We ran r2SCAN meta-GGA on YSc2BN4 [Pmmm] and found that its theoretical minimum direct band gap is 0.665 eV. When Ti2MoGe2Si4 [C222] (+1.5% biaxial strain in the (100) plane, other dimensions held) is calculated with r2SCAN meta-GGA, the mean nearest-neighbour (NN) spacing is 2.581 Å, the shortest center-to-vertex distance in the Ge coordination polyhedron is 2.618 Å and the first-shell Ge bond distance (max.) is 2.801 Å. We ran WC on titanite-type CaGe2O5 [C2/c] (+3.6% shear strain between [100] and [010]) and found that its theoretical band-gap energy is 2.62 eV. We ran PBEsol+SOC on Co4PtAl5 [P4/mmm] and found that its DOS within ~0.2 eV of E_F is 0.358 states/eV per atom. We ran DFT (PBEsol) on SrCoCdGa2 [P4/mmm] and found that its theoretical band-gap energy is 0.00 eV. When Sc2Sb2Se3Te3 [Pm] is calculated with v2-sregTM, the theoretical minimum direct band gap is 0.516 eV. When Ge2SeTe [Pmn2_1] (-1.2% biaxial strain in the (010) plane) is calculated with HSE06 hybrid DFT, the theoretical band-gap energy is 0.60 eV. When Sn4AsP3 [Pm-3m] is calculated with r2SCAN meta-GGA, the ν_VRH is 0.287, the polycrystalline longitudinal elastic wave velocity v_l is 4.681 km/s, the isotropic aggregate V_S is 2.560 km/s and the Debye temperature Θ_D from the average sound velocity is 303.3 K. When C7H11NO5 [P-1] (-2% uniaxial strain along [010]) is calculated with r2SCAN+D3(BJ), the theoretical minimum direct band gap is 3.006 eV. We ran r2SCAN meta-GGA on BaAl2Ga2O7 [P6_3/m] (at 6 GPa) and found that its cell volume per atom is 11.8 Å³ per atom. When Sc5Ni [C2/m] (at 8 GPa) is calculated with BLYP, the theoretical band-gap energy is 0.00 eV. When Ca3HfZrO7 [I4mm] is calculated with r2SCAN meta-GGA, the mass density is 4.965 g/cm3, the mean nearest-neighbour (NN) spacing is 2.136 Å, the lattice constant a is 4.082 Å, the cell length c is 20.15 Å and the average Zr-site bond length (6 nearest neighbors) is 2.052 Å.